Calculated properties

ScHf4N5 [R-3m, no. 166], isolated Fe solute atom | r²SCAN | dilute heat of solution of Fe: 0.77 eV | enthalpy of solution of Fe at saturation: 0.77 eV | relaxation volume of the Fe solute: -2.3 Å3
NiRu11O48 [P1] | r²SCAN+rVV10 | mean atomic volume: 14.3 A^3/atom